Computed values

- O₈Pt₃Zn₂ (P4₃32, #212): HSE06 E_f -0.76 eV per atom
- Ge₂In₁₀SnTe₁₉Tl₂ (C2, #5): HSE06 theoretical E_g^dir 1.53 eV
- As₃SbSi₂ (Pbam, #55): r²SCAN+rVV10 with the gap of HSE06, with independent particles imaginary refractive index k of the film at 365 nm 1.83, thin-film refractive index (n) at λ = 365 nm 4.36
- GaHfNBr (Pmmn): r²SCAN+rVV10 smallest principal value of ħω_p 0.18 eV, ω_p,mid/ω_p,max (principal values) 0.90, solar absorptivity of a planar surface 48 %, visible light transmission (VLT) at 10 nm film thickness 84 %, plasmonic quality factor −ε_1/ε_2 at 633 nm 1.11, power reflection coefficient at 633 nm 57 %
- ScNi2Ge (Fm-3m): isotropic Eliashberg theory in r²SCAN isotropic Eliashberg T_c 6.7 K
- AsGaInPSZn (Cm, #8): r²SCAN bulk modulus 70 GPa
- F₂O₆S₄Se₂ (P-1, #2): HSE06+D3 volume per atom 16.3 A^3/atom
- Al7B18 (R-3m), spin-orbit: if heavy: isotropic Eliashberg theory in r²SCAN isotropic Eliashberg T_c (r2SCAN, SOC-corrected where applicable) 2.5 K
- Ca6FeN5 (Pnma): HSE06 theoretical E_g^dir 1.62 eV
- GeNa₂Sn₄Zn (Cc, #9), temperature: 600, bands: hse06, carriers: holes, doping: 19: strained cells' stresses (r²SCAN) longitudinal modulus used as AMSET input 76 GPa
- Ca₂NNa₄ (P-3m1, #164): r²SCAN+rVV10 bulk modulus 16 GPa
- Nb₈O₇Ta₂ (P4/mmm, #123): r²SCAN magnetic moment per atom 0.00 μ_B/atom